Calculated properties

* PbNi3PtSi (P3m1): TPSS formation energy from the elements -0.14 eV/atom